DFT results

* H/Si(111) surface, H-covered everywhere but the reaction site, reaction Si2H6(g) → SiH3* + SiH3* (dissociative adsorption) at two neighbouring top atoms (bare Si and bare Si), slab model with a 1.15 nm² lateral cell: transition-state theory on r2SCAN+rVV10 (remark: this method missed its lab check on barriers) log₁₀ of the first-order rate constant for reaction from the adsorbed state, in s⁻¹, at 800 °C 9.4
* (21-34) twin boundary of hexagonal close-packed Zr: DFT-PBEsol (remark: not checked against measurements; may depend on the cell's size; the boundary is a wide layer) W_sep 3.25 J/m²